## Mn4Co8Ga3Si [R-3m, #166]
PBE results
lattice parameter a: 4.024 Å
unit-cell parameter c: 39.45 Å

## In2Ga2Se3Te [P3m1, #156], -3% biaxial strain parallel to (0001)
PBE+D3(BJ) results
lattice parameter a: 3.849 Å
unit-cell parameter c: 16.80 Å
density ρ: 5.655 g/cc
mean distance to the closest neighbouring atom: 2.578 Å
minimum first-shell distance around Ga: 2.503 Å
distance from gallium to the furthest atom in its first coordination sphere: 2.614 Å

## B2 RhAl [Pm-3m], at 15 GPa
r2SCAN results
lattice parameter a: 2.918 Å
density ρ: 8.680 g/cc
mean distance to the closest neighbouring atom: 2.527 Å
minimum first-shell distance around Rh: 2.527 Å
distance from rhodium to the furthest atom in its first coordination sphere: 2.527 Å
volumetric change: -5.883 %
experiment: RhAl (CsCl type, Pm-3m) at ambient pressure: a = 2.986 Å; RhAl (Pm-3m) at ambient pressure: density 8.1 g/cm³ (X-ray)

## PdNi6Cu2Sn3 [P-3m1, #164], at 4.5 gigapascals
PBEsol results
lattice parameter a: 4.159 Å
unit-cell parameter c: 10.23 Å
density ρ: 10.20 g/cc
mean distance to the closest neighbouring atom: 2.503 Å
minimum first-shell distance around Ni: 2.480 Å
distance from nickel to the furthest atom in its first coordination sphere: 3.103 Å

## Pb2Ti2P3Cl3 [P-6m2, #187], at 0.5 gigapascals
PBE results
lattice parameter a: 6.334 Å
unit-cell parameter c: 6.060 Å
density ρ: 5.595 g/cc
mean distance to the closest neighbouring atom: 2.638 Å
minimum first-shell distance around Pb: 3.167 Å
distance from lead to the furthest atom in its first coordination sphere: 3.883 Å

## Y3CdAlS7 [P6_3, #173]
PBEsol results
lattice parameter a: 9.570 Å
unit-cell parameter c: 6.181 Å
density ρ: 4.272 g/cc
mean distance to the closest neighbouring atom: 2.487 Å
minimum first-shell distance around Al: 2.253 Å
distance from aluminum to the furthest atom in its first coordination sphere: 2.254 Å

## HfSSe, sheet
LDA results
lattice parameter a: 3.620 Å
b lattice parameter: 18.80 Å
mean distance to the closest neighbouring atom: 2.546 Å
out-of-plane distance between the outermost atoms: 3.173 Å

## Si3C2 [Imm2, #44], at 5 gigapascals
PBE results
lattice parameter a: 2.815 Å
b lattice parameter: 2.845 Å
unit-cell parameter c: 29.27 Å
density ρ: 3.069 g/cc
mean distance to the closest neighbouring atom: 1.956 Å
minimum first-shell distance around Si: 1.816 Å